r2SCAN+rVV10 gives the reaction O-H* + AlMe2(OiPr) → O-AlMe(OiPr)* + CH4 (AlMe2(OiPr) = isopropoxodimethylaluminium) at a full inhibitor layer of (dimethylamino)trimethylsilane (bound by SiMe3(NMe2) + H* → SiC3H9* + C2H7N; 2.8 per nm²) on amorphous SiO₂ with 4.1 OH per 100 Å² of surface (1.45 nm² periodic slab model) (remark: not checked against measurements; one patch of a glass that a learned potential made; the slab has a lower form) a transition-state energy (relative to the separated reactants) of 0.22 eV, an activation barrier (from the adsorbed state) of 0.89 eV, a shift of the transition-state energy by the inhibitor (inhibited less uninhibited surface, each at its best site) of 1.44 eV, a reaction energy (from the separated reactants to the adsorbed products) of -2.20 eV and a reaction energy (from the separated reactants to the separated products) of -2.03 eV.